Computed values

| Compound | Symmetry | Theory | Result |
|---|---|---|---|
| HoPtGe2 | Immm | r²SCAN | nearest-neighbour spacing d(Ge–Ge) 2.37 Å; Pt–Ge nearest-neighbor distance 2.47 Å; Ho–Ge nearest-neighbor distance 2.98 Å |
| AlAuNbZn | Pmmm, orthorhombic | r²SCAN | Au–Zn nearest-neighbor distance 2.78 Å; Nb–Al nearest-neighbor distance 2.78 Å |
| Ag2La3Mg7 | R-3m, rhombohedral | r²SCAN | Mg–Ag nearest-neighbor distance 2.84 Å; nearest-neighbour spacing d(Mg–Mg) 3.03 Å; La–Ag nearest-neighbor distance 3.51 Å; La–Mg nearest-neighbor distance 3.56 Å |
| As2FrNa5 | Immm, orthorhombic | r2SCAN+rVV10 | Na–As nearest-neighbor distance 2.81 Å; Fr–Na nearest-neighbor distance 3.93 Å |
| K2PS5 | P-1, triclinic | r2SCAN+rVV10 | P–S nearest-neighbor distance 2.00 Å; nearest-neighbour spacing d(S–S) 2.02 Å; K–S nearest-neighbor distance 3.16 Å |
| FeK2O6Pu | Fm-3m, cubic | r2SCAN+U | Fe–O nearest-neighbor distance 2.02 Å; Pu–O nearest-neighbor distance 2.02 Å; K–O nearest-neighbor distance 2.85 Å |
| MoRh4 | I4/m, tetragonal | r²SCAN | nearest-neighbour spacing d(Rh–Rh) 2.67 Å; Mo–Rh nearest-neighbor distance 2.69 Å |
| SrLaFeSnO6 | Pc | r2SCAN+U | Fe–O nearest-neighbor distance 2.01 Å; Sn–O nearest-neighbor distance 2.06 Å; La–O nearest-neighbor distance 2.42 Å; Sr–O nearest-neighbor distance 2.49 Å |